Task: estimate the r2SCAN+SOC result for AuAgSe$_{2}$ [C2/m].
Answer: volume per atom 23.3 Å³/atom